When a recoiling N atom in AlN (P63mc) (wurtzite structure, bonded to 4 Al, 192-atom cell at 0 K, kicked along [0.11 0.08 -0.19 -1], 10° from pointing at a bonded neighbour, on a line that passes 0.3 Å from the Al atom 1.9 Å ahead, one trajectory after a recoil of 51.4 eV) is calculated with r2SCAN molecular dynamics, the PKA kinetic energy at t = 25.98 fs is 3.65 eV, the PKA kinetic energy at t = 38.71 fs is 1.02 eV, the PKA kinetic energy at t = 60.47 fs is 0.09 eV, the PKA kinetic energy at t = 87.43 fs is 0.18 eV, the PKA kinetic energy at t = 129.59 fs is 0.35 eV and the PKA kinetic energy at t = 196.27 fs is 0.22 eV.

When a recoiling C atom in SiC (F-43m) (bonded to 4 Si, 184-atom cell at 0 K, kicked along [0.17 -1 0.01], 48° from pointing at a bonded neighbour, on a line that passes 0.7 Å from the C atom 4.3 Å ahead, one trajectory after a recoil of 20.6 eV) is calculated with r2SCAN molecular dynamics, the PKA kinetic energy at t = 25.39 fs is 1.60 eV, the PKA kinetic energy at t = 35.58 fs is 0.08 eV, the PKA kinetic energy at t = 54.04 fs is 0.13 eV, the PKA kinetic energy at t = 81.94 fs is 0.31 eV, the PKA kinetic energy at t = 120.74 fs is 0.20 eV and the PKA kinetic energy at t = 180.21 fs is 0.15 eV.

We ran r2SCAN molecular dynamics on a primary knock-on silicon atom in elemental silicon (#227) (individual trajectory, 144-atom cell, T = 0 K, struck atom bound to 4 Si atoms and given 15.7 eV of kinetic energy, directed about 3° from [100] and 52° from the direction of a bonding partner, Si atom 1.4 Å forward along the recoil axis at a lateral offset of 1.9 Å) and found that its PKA kinetic energy at t = 36.44 fs is 5.44 eV, its PKA kinetic energy at t = 57.27 fs is 0.26 eV and its PKA kinetic energy at t = 81.84 fs is 0.02 eV.

When a primary knock-on carbon atom in carbon (#227) (individual trajectory, 184-atom cell, T = 0 K, struck atom bound to 4 C atoms and given 61.6 eV of kinetic energy, directed about 3° from [110] and 37° from the direction of a bonding partner, C atom 2.5 Å forward along the recoil axis at a lateral offset of 0.1 Å) is calculated with r2SCAN molecular dynamics, the PKA kinetic energy at t = 2.15 fs is 51.40 eV, the PKA kinetic energy at t = 3.27 fs is 43.68 eV, the PKA kinetic energy at t = 4.9 fs is 37.50 eV, the PKA kinetic energy at t = 7.16 fs is 17.69 eV, the PKA kinetic energy at t = 10.89 fs is 10.04 eV and the PKA kinetic energy at t = 16.48 fs is 6.96 eV.